Crystal, Space group, System, measured, Theory, Remark, Result
WTe2, -, sheet, -, LDA, -, theoretical band gap 1.27 eV
Cu3Al, Pmmm, -, -, PBEsol, -, electronic density of states near the Fermi level (within about 0.4 eV) 0.288 states/eV per atom
ordered Hf0.5Ti0.5O2 (100) surface, I-4m2, 3.9 Å film, -, r2SCAN, doubtful: it includes the strain energy of another functional's geometry, E_surf 0.81 J/m^2
ordered GaP0.5As0.5 (11-20) surface, P3m1, 7.8 Å film, -, HSE06@PBE, -, electron affinity (EA) 3.55 eV
Mg4STe3, P3m1, -, -, HSE06@PBE, -, theoretical largest gap near EF 2.588 eV; theoretical highest occupied to lowest unoccupied eigenvalue gap 2.588 eV
C3Ge2Si4Sn, P3m1, "neutral point defect V(Ge) (3-fold site), 30-atom cell", -, GFN1-xTB (tight binding), -, electronic density of states near the Fermi level (within about 0.4 eV) 0.148 states/eV per atom
θ-aluminium oxide (100) surface, C2/m, 11.6 Å film, -, PBE, -, E_vac − E_VBM 6.94 eV
ordered Sn0.625Si0.375, P-43m, -, -, PBEsol, -, formation enthalpy 0.16 eV per atom
CsRbPtCl6, F-43m, -, -, RPBE, -, directionally averaged hole effective mass (harmonic mean) 3.709 mₑ; Voigt–Reuss–Hill shear modulus 5.97 GPa; VRH Young's modulus 15.44 GPa; highest Γ-point phonon frequency of the simulation cell 306.8 1/cm; Poisson's ratio νH in the Hill approximation 0.293; longitudinal acoustic velocity (polycrystalline average) 2.381 km s⁻¹
columbium (111) surface, -, 7.5 Å film, "work function = 4.37 eV (single crystal, (111) face, recommended from several methods)", PBEsol, -, WF 3.80 eV
Cd3Se2Te, P6_3mc, -, -, r2SCAN, -, formation enthalpy -0.67 eV per atom
Ta2O5, Cmmm, "(010) surface, 6.6 Å film", Ta2O5 (phase not stated): electron affinity = 3.3 eV, r2SCAN, -, electron affinity (EA) 3.50 eV
Na3OCl, Pm-3m, "Se substituting for Cl, 1 in 8", -, r2SCAN+rVV10, -, theoretical largest gap near EF 2.680 eV; theoretical highest occupied to lowest unoccupied eigenvalue gap 0.000 eV
ordered Ge0.1875Si0.8125, Cm, "neutral point defect V(Si) (site 12 of 13), 32-atom cell, Ge-rich", -, PBEsol, -, formation energy E_f 2.95 eV
InO8ScTa2, Cm, -, -, PBE, -, conduction-band effective mass 1.25 mₑ
bismuth tellurium iodide, P3m1, "2D slab, 1 layer", -, PET-MAD-S 1.6+D3(BJ) (machine-learned potential), -, cleavage energy 0.27 J/m^2
hafnium triselenide, -, 2D slab, -, PBEsol, -, mean NN distance 2.545 Å; thickness t measured between outermost atomic centres 6.120 Å; a 3.695 Å; unit cell dimension b 5.324 Å; mean Hf–neighbor distance (8 nearest neighbors) 2.741 Å
MgN2Zr (11-20) surface, R-3m, 8.0 Å film, -, PBE, -, electron affinity (EA) 2.97 eV
BaP2Pd2, Fmmm, -, -, PBEsol, -, electronic density of states near the Fermi level (within about 0.4 eV) 0.390 states/eV per atom
InAl6, -, "(100) film, about 14 Å thick ({221} on the underlying cubic axes), with Ga for the outermost Al", -, PBEsol, -, WF 4.15 eV
BiNaSSe (11-20) surface, R3m, 8.3 Å film, -, LAK, doubtful: it includes the strain energy of another functional's geometry, E_surf 0.34 J/m^2
CuNiSeTe, R3m, -, -, MACE-MPA-0 (machine-learned potential), -, formation enthalpy -0.09 eV per atom
HfO4V, P2_1, -, -, r2SCAN, -, maximum spin magnetic moment on a single atom 0.848 Bohr magnetons
Ni2PdPtRu2Si3, Amm2, -, -, PBEsol, -, atomic volume 12.7 Å³ per atom
As2Ga8N5P, Imm2, -, -, MACE-MPA-0 (machine-learned potential), -, bulk elastic modulus 74 GPa
mercury(II) telluride, F-43m, -, "longitudinal speed of sound = 2.76 km/s (298 K), Debye temperature = 142.8 K (from elastic constants, limit T to 0 K)", PBE, doubtful, longitudinal acoustic velocity (polycrystalline average) 2.561 km s⁻¹; S-wave velocity of the polycrystalline material 1.194 km s⁻¹; ΘD (elastic) 119.7 K
layered hexagonal aluminium nitride (11-20) surface, P6_3/mmc, 13.2 Å film, bulk AlN (phase not stated): band gap = 6.3 eV (5 K), RPBE, -, theoretical band gap 2.10 eV
cobalt monoselenide (11-20) surface, P6_3/mmc, 7.1 Å film, -, SevenNet-l3i5 (machine-learned potential), -, E_surf 0.07 J/m^2
tetragonal BaPbO3, I4/mcm, "(100) surface, 6.0 Å film", -, MACE-MPA-0 (machine-learned potential), -, E_surf 0.60 J/m^2
Mo3S5Se, Cm, "sheet, 1 layer", -, PBE+D3(BJ), doubtful, electron affinity (EA) 4.17 eV
ordered Sc0.8Ga0.2N (110) surface, C2/m, 11.9 Å film, -, PBEsol, -, electron affinity (EA) 2.87 eV
AlBNAs, Cm, "(010) surface, 6.6 Å film", -, r2SCAN, doubtful: it includes the strain energy of another functional's geometry, E_surf 0.81 J/m^2